Simulation summary

1. YAlCl6 (space group C2): rev-vdW-DF2 ΔHf -2.07 eV per atom